orthorhombic Cs2CuVS4 (Fddd) was studied in r2SCAN+rVV10, where its electron effective mass m* equals 3.00 m_0.